Simulation summary

With rev-vdW-DF2, we obtain for adsorbed CH₃ on θ-CuAl₂(101) with mixed Al/Cu termination a ΔZPE of adsorption of 0.13 eV, a q_Bader(ads) of -0.68 e, a change in work function due to adsorption of one adsorbate per 1.41 nm² of -0.06 eV and a largest harmonic frequency of the adsorbed species of 3007 1/cm.